Calculations on cubic C3 N1 Zr4 (space group Pm-3m, #221) with PBEsol yield an average volume per atom of 12.5 Å3/atom.
Calculations on rhombohedral Au1 F5 Li4 (space group R-3m, #166) with PET-MAD-S 1.6 (machine-learned potential) yield a lowest Γ-point phonon frequency excluding acoustic modes (imaginary reported as negative) of 11.72 1/cm.